DFT (r2SCAN) predicts that MnCo2Al3 [P4/mmm] has a volume scaling exponent of the magnetic moment of 2.66 and a bulk modulus under hydrostatic loading of 129 GPa.